First-principles data

r2SCAN run on Ba2CaMgAl2F14 (space group C2/c), at 600 K finished: third-order anharmonic force in classically sampled thermal configurations as a percent of the harmonic force = 23, percentage contribution of four-phonon processes to the scattering of heat-carrying phonons = 17, percentage of lattice thermal conductivity from wave-like tunnelling = 56
r2SCAN run on SrY2Si3O10 (space group P-1), at 300 K finished: third-order anharmonic force in classically sampled thermal configurations as a percent of the harmonic force = 13, percentage contribution of four-phonon processes to the scattering of heat-carrying phonons = 9, percentage of lattice thermal conductivity from wave-like tunnelling = 14
r2SCAN+rVV10 run on Nb2NiSe2S4 (space group C2/m), at 300 K finished: third-order anharmonic force in classically sampled thermal configurations as a percent of the harmonic force = 15, percentage contribution of four-phonon processes to the scattering of heat-carrying phonons = 4, percentage of lattice thermal conductivity from wave-like tunnelling = 0.00
r2SCAN+rVV10 run on MgBeTe2 (space group Pmn21), at 600 K finished: third-order anharmonic force in classically sampled thermal configurations as a percent of the harmonic force = 27, percentage contribution of four-phonon processes to the scattering of heat-carrying phonons = 23, percentage of lattice thermal conductivity from wave-like tunnelling = 2